Simulation summary

When Ge2SiTi3Zr3(10-10) surface (P-62m) (d_slab = 6.1 Å) is calculated with r2SCAN, the D(E) averaged from about 0.2 eV below to about 0.2 eV above EF is 1.228 states/eV per atom. We ran r2SCAN on Br4Cs2F2V (I4/mmm) and found that its formation energy from the elements is -2.19 eV atom⁻¹. We ran r2SCAN+D4+SOC on HgSSe2Zn2(010) surface (Cm) (d_slab = 4.0 Å) and found that its E_vac − E_VBM is 5.97 eV. We ran HSE06 on a neutral Pd-on-Ge antisite (4-fold site) in La2Pd4InGe3 (P-4m2) (30-atom cell, from the pure elements) (remark: doubtful: it includes the strain energy of another functional's geometry) and found that its ΔEf is 0.15 eV. When C_{B} in AsBBa2Pd6 (R-3m) (on 1 of 4 sublattice sites) is calculated with r2SCAN, the D(E) averaged from about 0.4 eV below to about 0.4 eV above EF is 0.477 states/eV per atom. We ran HISS on Ir_{Ta} in M'-GdO4Ta (on 1 of 4 sublattice sites) and found that its calculated HOMO-LUMO gap is 2.354 eV, its cell spin magnetic moment is 30 Bohr magnetons and its max. atomic spin moment ms is 6.940 Bohr magnetons. We ran HSE12s on Ir2LaO6 (P-31m) and found that its max. atomic spin moment ms is 0.857 Bohr magnetons. We ran HSE06 on Ru_{Al} in wurtzite AlN (P6_3mc) (on 1 of 36 sublattice sites) and found that its calculated HOMO-LUMO gap is 0.000 eV, its cell spin magnetic moment is 1 Bohr magnetons and its max. atomic spin moment ms is 0.716 Bohr magnetons. We ran r2SCAN on Bi substituting for Sb in LaRhNiSnSb (Cmme) (1 in 6) and found that its D(E) averaged from about 0.4 eV below to about 0.4 eV above EF is 0.563 states/eV per atom. When Ag5Ba6Pd (Cmmm) is calculated with MACE-MPA-0 (machine-learned potential) (remark: without LO-TO splitting), the highest Γ-point phonon frequency is 84 1/cm. When NbRhSb (F-43m) is calculated with r2SCAN, the a is 6.191 Å, the ρ is 8.889 g cm⁻³, the average nearest-neighbor distance is 2.681 Å and the shortest interatomic distance is 2.681 Å. When C_{Si}^0 in AuC2SiV4 (P-6m2) (32-atom supercell, referenced to the pure elements) is calculated with PBEsol, the ΔEf is 2.98 eV. When a 2D sheet of Hf2Se4Te2Ti is calculated with HSE06 (remark: doubtful), the D(E) averaged from about 0.4 eV below to about 0.4 eV above EF is 0.120 states/eV per atom. We ran HSE06 on Nb_{Si} in low cristobalite (O2Si) (dopant: Nb, 6.25%) (remark: doubtful: the cells may differ in a second way, such as a distortion that only some of them made, so their differences needn't come from the stated change) and found that its calculated maximum gap around the Fermi energy is 4.165 eV and its calculated HOMO-LUMO gap is 2.467 eV. Experimentally, undoped O2Si (phase not stated) has a band gap of 9.0 eV (indirect). We ran optB88-vdW on V_{P}^0 (site 1 of 6) in ordered In0.5Al1.5BP3 (P1) (calculated in a cell of 24 atoms) and found that its calculated HOMO-LUMO gap is 0.000 eV. We ran SG4 on Au4InSi(100) surface (P-1) (d_slab = 13.4 Å) (remark: doubtful: it includes the strain energy of another functional's geometry) and found that its γ_surf is 0.73 J/m^2. We ran HSE06 on AgAsCu2SSe3 (Cm) and found that its calculated electronic band gap is 0.65 eV. We ran TM on HNSr (Cmcm) and found that its formation energy from the elements is -0.73 eV atom⁻¹. We ran PBEsol on Y5Pd4Ga (P4/mmm) and found that its D(E) averaged from about 0.4 eV below to about 0.4 eV above EF is 0.615 states/eV per atom. We ran MS1 on NiRuW2(100) surface (I4/mmm) (d_slab = 7.6 Å) (remark: doubtful: it includes the strain energy of another functional's geometry) and found that its γ_surf is 3.46 J/m^2. We ran HSEsol on Ca2Mg4Zn(0001) surface (R-3m) (d_slab = 14.8 Å) and found that its calculated electronic band gap is 0.00 eV. When RhPd4Zn5 (P4/mmm) is calculated with vdW-DF3-opt1, the D(E) averaged from about 0.4 eV below to about 0.4 eV above EF is 0.284 states/eV per atom. We ran SevenNet-0 (machine-learned potential) on BiI2Nd2O8Sb3 (I4mm) and found that its shear modulus (VRH average) is 24.85 GPa, its modulus of elasticity (Hill average) is 64.04 GPa, its highest zone-center phonon frequency of the computed cell is 504.0 1/cm, its ΔH_mix relative to NdBi2O4I (P4/mmm) and NdSb2O4I (P4/mmm) is -11.08 meV/atom, its Poisson's ratio (Voigt–Reuss–Hill average) is 0.289 and its polycrystalline P-wave velocity is 3.483 km/s. We ran r2SCAN on Ni4O8Sr (R-3m) and found that its max. atomic spin moment ms is 1.670 Bohr magnetons. We ran MACE-MPA-0 (machine-learned potential) on V_{Mo}^0 in C4MoTi3 (R-3m) (32-atom supercell, referenced to the pure elements) and found that its ΔEf is 5.26 eV. We ran r2SCAN on CoPd2Ge8 (P-1) and found that its formation energy from the elements is 0.04 eV atom⁻¹. When PRuSe(010) surface (P2_1/c) (d_slab = 11.8 Å) is calculated with LDA, the work function is 5.01 eV. We ran vdW-DF3-opt1 on Sc2Se(100) surface (Pnma) (d_slab = 10.8 Å) and found that its calculated electronic band gap is 0.00 eV. We ran r2SCAN on In substituting for Cu (site 3 of 3) in η2-AlCu (C2/m) (1 in 15) and found that its D(E) averaged from about 0.4 eV below to about 0.4 eV above EF is 0.220 states/eV per atom. When Si_{Sn}^0 in ordered Sn0.25Si0.75 (Pmmn) (supercell of 32 atoms, under tin-rich conditions) is calculated with GAM (remark: doubtful: it includes the strain energy of another functional's geometry), the ΔEf is -0.39 eV. When Al2Co3Ga2(0001) surface (R-3m) (d_slab = 19.2 Å) is calculated with SOGGA, the work function is 4.81 eV. When InIr4Sc5 (P4/mmm) is calculated with HSE12, the calculated electronic band gap is 0.00 eV.